DFT results

When a (11-20)-oriented slab of SrPtAs (about 11 Å thick (on the ordered crystal's own axes), with Ba for the outermost Sr) is calculated with PBEsol, the average nearest-neighbor distance is 2.667 angstrom, the thickness between the outermost atoms is 8.953 angstrom and the distance from a substituent to the closest unsubstituted atom of the slab is 3.313 angstrom.
When a (100)-oriented surface of Cs2CdGeTe4 (I-42m) (18.0 Å film) is calculated with HSE06, the average nearest-neighbor distance is 2.924 angstrom, the slab thickness between the outermost nuclei is 16.68 angstrom and the minimum nearest-neighbour distance is 2.597 angstrom.
When the (11-20) surface of Sr2P (R-3m) (4.5 Å film) is calculated with r2SCAN, the average nearest-neighbor distance is 2.862 angstrom, the slab thickness between the outermost nuclei is 1.770 angstrom and the minimum nearest-neighbour distance is 2.862 angstrom.
When the (110) surface of BaPt2As (I-42d) (7.3 Å film) is calculated with r2SCAN, the average nearest-neighbor distance is 2.585 angstrom, the slab thickness between the outermost nuclei is 6.940 angstrom and the minimum nearest-neighbour distance is 2.339 angstrom.
When a (110)-oriented surface of BaSr3Cu2 (C2/m) (4.2 Å film) is calculated with r2SCAN, the average nearest-neighbor distance is 2.815 angstrom, the slab thickness between the outermost nuclei is 3.318 angstrom and the minimum nearest-neighbour distance is 2.336 angstrom.
When a (010)-oriented surface of Ga3Al2PAs4 (Cm) (8.0 Å film) is calculated with HSE06, the average nearest-neighbor distance is 2.399 angstrom, the slab thickness between the outermost nuclei is 6.529 angstrom and the minimum nearest-neighbour distance is 2.325 angstrom.
When the (110) surface of Ta4Rh (I4/m) (5.0 Å film) is calculated with r2SCAN, the average nearest-neighbor distance is 2.687 angstrom, the slab thickness between the outermost nuclei is 3.484 angstrom and the minimum nearest-neighbour distance is 2.687 angstrom.
We ran HSE06+D3 on a 2D sheet of CdI2 (P-3m1) (3 layers) and found that its average nearest-neighbor distance is 3.002 angstrom, its thickness between the outermost atoms is 17.52 angstrom and its mean interlayer distance is 7.054 angstrom.
We ran HSE06+D3 on a 2D sheet of NbSeSI2 (P-1) (2 layers) and found that its average nearest-neighbor distance is 2.528 angstrom, its thickness between the outermost atoms is 11.51 angstrom and its mean interlayer distance is 7.168 angstrom.
We ran r2SCAN on a (110)-oriented surface of TiTa4W5 (P4/mmm) (9.0 Å film) and found that its average nearest-neighbor distance is 2.717 angstrom, its slab thickness between the outermost nuclei is 6.775 angstrom and its minimum nearest-neighbour distance is 2.657 angstrom.
We ran r2SCAN on the (100) surface of In2Ga3As2Sb3 (Imm2) (4.3 Å film) and found that its average nearest-neighbor distance is 2.564 angstrom, its slab thickness between the outermost nuclei is 3.298 angstrom and its minimum nearest-neighbour distance is 2.389 angstrom.
When a 2D sheet of MnSbTe (P3m1) (3 layers) is calculated with rVV10, the average nearest-neighbor distance is 2.692 angstrom, the thickness between the outermost atoms is 15.08 angstrom and the mean interlayer distance is 5.984 angstrom.